First-principles data

When a pair made of a substitutional Ca impurity at the Al site and a substitutional Ge impurity at the Al site in α-Al2O3 (R-3c) (charge +2, spin 1, about C1 symmetry, nucleus: O with 4 Al at 1.87 to 2.19 Å and 1 O at 2.14 Å, with the most spin) is calculated with DD-PBE0 on HSE06 geometries, the ¹⁷O Fermi contact term is -31.3 MHz, the anisotropic ¹⁷O hyperfine coupling constant b (A∥ = a + 2b) is -45.0 MHz, the quadrupolar coupling constant χ of oxygen-17 is -9.58 MHz and the N↑ − N↓ in the atom's Voronoi cell is 0.549 electrons.

We ran DFT-HSE06 on Mg on Hf's site next to a vacancy of O in HfO2 (Pca21) (charge -1, spin 1/2, on the O site with 3 Hf at a mean 2.10 Å, about C1 symmetry, nucleus: O with 3 Hf at 2.06 to 2.15 Å and 1 Mg at 2.47 Å, 4.18 Å from the atom with the most spin) (remark: the electron may be partly the host's own) and found that its ¹⁷O Fermi contact term is -14.9 MHz, its anisotropic ¹⁷O hyperfine coupling constant b (A∥ = a + 2b) is -1.72 MHz, its quadrupolar coupling constant χ of oxygen-17 is -1.22 MHz, its quadrupole asymmetry parameter is 0.66, its N↑ − N↓ in the atom's Voronoi cell is 0.026 electrons and its net s-electron spin within the atom's projector augmented-wave sphere is 0.002 electrons.

We ran DFT-HSE06 on a pair made of a substitutional Al impurity at the Zr site and a substitutional W impurity at the Hf site in ordered Hf0.5Zr0.5O2 (Pc) (polar orthorhombic phase, Hf and Zr in alternate (001) planes, charge 0, spin 1/2, about C1 symmetry, nucleus: O with 1 W at 1.97 Å, 1 Hf at 2.19 Å and 1 Zr at 2.26 Å, 1.97 Å from the atom with the most spin) and found that its ¹⁷O Fermi contact term is 0.95 MHz, its anisotropic ¹⁷O hyperfine coupling constant b (A∥ = a + 2b) is -5.76 MHz, its quadrupolar coupling constant χ of oxygen-17 is 3.03 MHz, its quadrupole asymmetry parameter is 0.72, its N↑ − N↓ in the atom's Voronoi cell is 0.041 electrons and its p contribution to the site's PAW-sphere spin magnetisation is 0.011 electrons.

When a pair made of a substitutional N impurity at the O site and a substitutional N impurity at the O site in monoclinic ZrO2 (charge +3, spin 1/2, on the O site with 3 Zr at a mean 2.09 Å and the O site with 3 Zr at a mean 2.09 Å, about C1 symmetry, nucleus: O with 4 Zr at 2.10 to 2.39 Å, 2.72 Å from the atom with the most spin) is calculated with DFT-HSE06, the ¹⁷O Fermi contact term is -3.54 MHz, the anisotropic ¹⁷O hyperfine coupling constant b (A∥ = a + 2b) is -1.43 MHz, the quadrupolar coupling constant χ of oxygen-17 is 0.65 MHz, the quadrupole asymmetry parameter is 0.60, the N↑ − N↓ in the atom's Voronoi cell is 0.009 electrons and the p contribution to the site's PAW-sphere spin magnetisation is 0.006 electrons.

We ran DD-PBE0 on HSE06 geometries on a substitutional Sn impurity at the Y site in C-type Y2O3 (charge -2, spin 1/2, on the Y site with 6 O at a mean 2.28 Å, about C3 symmetry, nucleus: O with 4 Y at 2.25 to 2.32 Å, 5.57 Å from the atom with the most spin, mean of 3 alike) (remark: this charge is never the stable one) and found that its ¹⁷O Fermi contact term is -2.21 MHz, its anisotropic ¹⁷O hyperfine coupling constant b (A∥ = a + 2b) is -0.41 MHz, its quadrupolar coupling constant χ of oxygen-17 is -0.91 MHz and its N↑ − N↓ in the atom's Voronoi cell is 0.003 electrons.